Computed values

At the r2SCAN+rVV10 level, Ca1 Sr5 Te6 [No. 12] (at 300 K) shows a frequency below which heat is carried (50%) of 51 cm-1 and a frequency below which heat is carried (90%) of 89 cm-1.

According to DFT-r2SCAN, Ba2Cu2GaF12 [P-1] (at 300 K) has a frequency below which heat is carried (50%) of 45 cm-1 and a frequency below which heat is carried (90%) of 202 cm-1.

According to DFT-r2SCAN, Ba1 Cu1 F1 O4 P1 [No. 19] (at 300 K) has a frequency below which heat is carried (50%) of 44 cm-1 and a frequency below which heat is carried (90%) of 127 cm-1.

At the r2SCAN+rVV10 level, Cu2Al2Te3Se [C2] (at 300 K) shows a frequency below which heat is carried (50%) of 34 cm-1 and a frequency below which heat is carried (90%) of 74 cm-1.

According to DFT-r2SCAN, O9 P2 Te2 [No. 9] (at 600 K) has a frequency below which heat is carried (50%) of 42 cm-1 and a frequency below which heat is carried (90%) of 195 cm-1.

At the DFT-r2SCAN level, Ga2(SeO3)3 [P63/m] (at 300 K) shows a frequency below which heat is carried (50%) of 41 cm-1 and a frequency below which heat is carried (90%) of 115 cm-1.

According to r2SCAN+rVV10, MgGa2TeSe3 [P1] (at 600 K) has a frequency below which heat is carried (50%) of 35 cm-1 and a frequency below which heat is carried (90%) of 80 cm-1.

At the DFT-r2SCAN level, CuAu-I-type platinum manganese (at 300 K) shows a frequency below which heat is carried (50%) of 72 cm-1 and a frequency below which heat is carried (90%) of 139 cm-1.